A sheet of Bi2TeSe2 (C2/m) (2 layers) was studied in PBE+D3(BJ), where its hole mass (harmonic mean over directions) equals 0.359 m_e.
Within PBEsol, ordered Hf0.5Zr0.5GeO4 (Pm, No. 6) (remark: doubtful) is found to have a hole mass (harmonic mean over directions) of 3.008 m_e.